Task: estimate the r²SCAN-D4//ωB97X-D3(BJ) result for the gas-phase dissociative ionization e⁻ + BMe2(NEt2) → BMe2 + NEt2⁺ (rearranged) + 2 e⁻ (remark: not checked against measurements).
Answer: thermochemical threshold E_th(0 K) 10.11 eV

Task: estimate the PBE0-D3(BJ)//ωB97X-D3(BJ) result for the electron-induced dipolar dissociation of gaseous VO(NH2)3 into O⁻ and V(NH2)3⁺ (remark: not checked against measurements).
Answer: thermochemical threshold E_th(0 K) 11.52 eV

Task: estimate the PBE0-D3(BJ)//ωB97X-D3(BJ) result for the gas-phase dissociative ionization e⁻ + Ru(CO)(NH3) → Ru(CO)⁺ + NH3 + 2 e⁻ (remark: not checked against measurements).
Answer: thermochemical threshold E_th(0 K) 8.81 eV

Q: What does ωB97M-V//ωB97X-D3(BJ) give for the gas-phase dissociative electron attachment e⁻ + SiHMe(OEt)2 → SiH(OEt)2⁻ + CH3 (remark: not checked against measurements)?
A: The thermochemical threshold E_th(0 K) is 2.71 eV.

Task: estimate the ωB97M-V//ωB97X-D3(BJ) result for the gas-phase electron-impact dissociative ionization e + VO(OH) → V(OH)⁺ + O + 2e (remark: not checked against measurements; unsure, as CCSD(T) disagrees).
Answer: thermochemical threshold E_th(0 K) 13.05 eV

Q: What does CCSD(T)//ωB97X-D3(BJ) give for the gas-phase dissociative ionization e⁻ + MoCpH → MoCp + H⁺ + 2 e⁻ (remark: not checked against measurements; some of this molecule's thresholds have a large triples correction; a ground state's spin is unsure)?
A: The thermochemical threshold E_th(0 K) is 16.80 eV.

Task: estimate the ωB97M-V//ωB97X-D3(BJ) result for the gas-phase dissociative ionization e⁻ + BMeF → BF⁺ + CH3 + 2 e⁻ (remark: not checked against measurements).
Answer: thermochemical threshold E_th(0 K) 13.13 eV

Task: estimate the ωB97M-V//ωB97X-D3(BJ) result for the gas-phase dissociative ionization e⁻ + SiH(NEt2) → Si(NEt2) + H⁺ + 2 e⁻ (remark: not checked against measurements).
Answer: thermochemical threshold E_th(0 K) 16.72 eV

Task: estimate the r²SCAN-D4//ωB97X-D3(BJ) result for the gas-phase dissociative ionization e⁻ + Mo(MeCp) → Mo + MeCp⁺ + 2 e⁻ (remark: not checked against measurements; a ground state's spin is unsure).
Answer: thermochemical threshold E_th(0 K) 9.82 eV

Q: What does CCSD(T)//ωB97X-D3(BJ) give for P⁻ production from gas-phase PO by electron attachment with O atom loss (remark: not checked against measurements)?
A: The thermochemical threshold E_th(0 K) is 5.31 eV.

Task: estimate the B2GP-PLYP-D3(BJ)//ωB97X-D3(BJ) result for CHF2⁻ formation by electron attachment to gas-phase CHF2Cl with loss of a neutral chlorine atom (remark: not checked against measurements).
Answer: thermochemical threshold E_th(0 K) 2.93 eV

Q: What does ωB97M-V//ωB97X-D3(BJ) give for the gas-phase electron-impact dissociative ionization e + SnFI → SnF⁺ + I + 2e (remark: not checked against measurements)?
A: The thermochemical threshold E_th(0 K) is 9.91 eV.

Q: What does r²SCAN-D4//ωB97X-D3(BJ) give for the gas-phase dissociative ionization e⁻ + HfCl3(NH3) → HfCl3 + NH3⁺ + 2 e⁻ (remark: not checked against measurements)?
A: The thermochemical threshold E_th(0 K) is 10.94 eV.

Q: What does ωB97M-V//ωB97X-D3(BJ) give for the gas-phase dissociative electron attachment e⁻ + SbMe2(NHMe) → SbMe(NHMe)⁻ + CH3 (remark: not checked against measurements)?
A: The thermochemical threshold E_th(0 K) is 1.58 eV.

Task: estimate the CCSD(T)//ωB97X-D3(BJ) result for the gas-phase ion-pair formation e⁻ + cod → C8H11⁺ (SMILES [CH]1/C=C\CC/C=C\C1) + H⁻ + e⁻ (parent molecule: 1,5-cyclooctadiene) (remark: not checked against measurements).
Answer: thermochemical threshold E_th(0 K) 9.77 eV

Task: estimate the CCSD(T)//ωB97X-D3(BJ) result for the gas-phase dissociative electron attachment e⁻ + TeMe(SH) → Te(SH)⁻ + CH3 (remark: not checked against measurements).
Answer: thermochemical threshold E_th(0 K) 0.13 eV

Q: What does r²SCAN-D4//ωB97X-D3(BJ) give for the gas-phase dissociative ionization e⁻ + W(iPr)F5 → W(iPr)F4⁺ + F + 2 e⁻ (remark: not checked against measurements)?
A: The thermochemical threshold E_th(0 K) is 12.33 eV.

Q: What does r²SCAN-D4//ωB97X-D3(BJ) give for the electron-induced dipolar dissociation of gaseous WO2 into O⁻ and WO⁺ (remark: not checked against measurements)?
A: The thermochemical threshold E_th(0 K) is 13.42 eV.

Q: What does ωB97M-V//ωB97X-D3(BJ) give for the gas-phase dissociative electron attachment e⁻ + ZnEt(OMe) → ZnEt⁻ + OCH3 (remark: not checked against measurements)?
A: The thermochemical threshold E_th(0 K) is 2.83 eV.

Task: estimate the r²SCAN-D4//ωB97X-D3(BJ) result for the gas-phase dissociative electron attachment e⁻ + PMe2(iPr) → PMe(iPr) + CH3⁻ (remark: not checked against measurements).
Answer: thermochemical threshold E_th(0 K) 2.98 eV

Task: estimate the r²SCAN-D4//ωB97X-D3(BJ) result for the gas-phase dissociative electron attachment e⁻ + Pt(CO)2(OH2) → Pt(CO)2⁻ + H2O (remark: not checked against measurements).
Answer: thermochemical threshold E_th(0 K) -0.95 eV

Task: estimate the ωB97M-V//ωB97X-D3(BJ) result for the gas-phase dissociative electron attachment e⁻ + Ge(SiMe3)Cl3 → Ge(SiMe3)Cl2⁻ + Cl (remark: not checked against measurements).
Answer: thermochemical threshold E_th(0 K) 1.27 eV

Task: estimate the PBE0-D3(BJ)//ωB97X-D3(BJ) result for the gas-phase dissociative ionization e⁻ + SnMe2(NMe2) → SnMe2 + NMe2⁺ + 2 e⁻ (remark: not checked against measurements; a ground state's spin is unsure; the ion is taken intact, though it has a lower isomer).
Answer: thermochemical threshold E_th(0 K) 10.25 eV

Q: What does B2GP-PLYP-D3(BJ)//ωB97X-D3(BJ) give for the gas-phase ion-pair formation e⁻ + AlMe(dmae) → Al(dmae)⁺ + CH3⁻ + e⁻ (dmae: 2-dimethylaminoethoxo) (remark: not checked against measurements)?
A: The thermochemical threshold E_th(0 K) is 8.51 eV.

Q: What does ωB97M-V//ωB97X-D3(BJ) give for the ionizing electron–Ir(CO)(NO) collision producing Ir(NO) + CO⁺ + 2e in the gas phase (remark: not checked against measurements)?
A: The thermochemical threshold E_th(0 K) is 16.55 eV.

Q: What does CCSD(T)//ωB97X-D3(BJ) give for the electron-induced dipolar dissociation of gaseous MgH(OH) into H⁻ and Mg(OH)⁺ (remark: not checked against measurements)?
A: The thermochemical threshold E_th(0 K) is 9.63 eV.

Task: estimate the PBE0-D3(BJ)//ωB97X-D3(BJ) result for the gas-phase ion-pair formation e⁻ + Si(vinyl)Cl → SiCl⁺ + C2H3⁻ + e⁻ (remark: not checked against measurements).
Answer: thermochemical threshold E_th(0 K) 10.43 eV

Task: estimate the PBE0-D3(BJ)//ωB97X-D3(BJ) result for the gas-phase ion-pair formation e⁻ + GaMe2(OSiH3) → GaMe(OSiH3)⁺ + CH3⁻ + e⁻ (remark: not checked against measurements).
Answer: thermochemical threshold E_th(0 K) 9.82 eV

Task: estimate the PBE0-D3(BJ)//ωB97X-D3(BJ) result for the gas-phase dissociative electron attachment e⁻ + Ru(allyl) → Ru⁻ + allyl (remark: not checked against measurements; an atom's spin-orbit lowering may be too small).
Answer: thermochemical threshold E_th(0 K) 1.82 eV

Q: What does PBE0-D3(BJ)//ωB97X-D3(BJ) give for the gas-phase dissociative electron attachment e⁻ + RhCp(SMe2) → RhCp⁻ + Me2S (remark: not checked against measurements; a ground state's spin is unsure)?
A: The thermochemical threshold E_th(0 K) is 0.74 eV.

Q: What does r²SCAN-D4//ωB97X-D3(BJ) give for the gas-phase dissociative electron attachment e⁻ + SnHI2 → SnI2 + H⁻ (remark: not checked against measurements)?
A: The thermochemical threshold E_th(0 K) is 0.61 eV.

Task: estimate the PBE0-D3(BJ)//ωB97X-D3(BJ) result for the gas-phase dissociative electron attachment e⁻ + TeH(SMe) → Te(SMe) + H⁻ (remark: not checked against measurements).
Answer: thermochemical threshold E_th(0 K) 1.86 eV